With r2SCAN, we obtain for a 2D slab of hexagonal NbTe2 (P-6m2) (1-layer-thick film) a work function of 5.1 eV. Calculations on trigonal ScAu2Zn2Ga(10-10) surface (P-3m1) (film 11.6 angstroms in thickness) with r2SCAN+SOC (remark: doubtful: it includes the strain energy of another functional's geometry) yield a surface energy of 1.2 J/m2. With SCAN+rVV10, we obtain for Mg4La2PtAg (Amm2) a calculated band gap of 0.0 eV. With LDA, we obtain for In at the Al position (next to 6 Al, 2 Cu, 4 Ni and 2 Pt) in tetragonal PtNi2Cu3Al6 (I4mm) (8.33% In-doped) a density of states within about 0.4 eV of the Fermi level of 0.249 states/eV per atom. With r2SCAN, we obtain for a neutral Ag-on-Pt antisite in cubic Mo6PtAg (Pm-3) (32-atom simulation cell, with respect to the elemental phases) a formation energy of 2.2 eV. Calculations on triclinic CaSbO4 (P-1) with LDA yield an electron effective mass of 0.79 m_e. With r2SCAN, we obtain for a neutral Rb vacancy (site 1 of 3) in FrRb3Se2 (P-4m2) (24-atom cell) a mean outward shift of the defect site's first shell of neighbours of 0.170 Å and a largest shift of a host atom of 0.224 Å. Calculations on cubic MoCr(001) surface (Fd-3m) (film 12.0 angstroms in thickness) with WC (remark: doubtful) yield a work function of 3.5 eV.